At the r²SCAN level, the metal atom (of those within 4 Å) whose 1s level changes most at an O vacancy (charge +2) in amorphous In-Ga-Zn oxide (In:Ga:Zn = 1:4:1) (remark: such values missed their lab check; a learned potential made the glass; some sites include a lasting rearrangement of the glass) shows a size of the quadrupole coupling C_Q of ⁷¹Ga (mean over 6 sites where that is Ga) of 24.2 MHz, a size of the quadrupole coupling C_Q of ⁷¹Ga (lowest of 6 sites where that is Ga) of 8.9 MHz, a size of the quadrupole coupling C_Q of ⁷¹Ga (highest of 6 sites where that is Ga) of 52.0 MHz and a scatter (1σ) of the size of the quadrupole coupling C_Q of ⁷¹Ga (over 6 sites where that is Ga) of 15.2 MHz. According to PBE0-D3(BJ) on r²SCAN+rVV10 geometries, the reaction B-C + NH3 → B-NH2 + H-C of one molecule with one B-C bond in non-crystalline SiBCN with 8 atom % H (represented by Si28B24N54C8H10) (attack on B (linked to 2 N, 1 C) with C leaving (linked to 2 B, 2 Si, at 108°/113°/114° to the breaking bond), for one representative linkage of 1.57 Å) (remark: not checked against measurements; the glass is a bond-switching model; this glass's gap and easiest reactions may be those of defects) has an energy of the molecule beside the bond before it reacts (relative to the free gas and the empty glass) of -0.55 eV.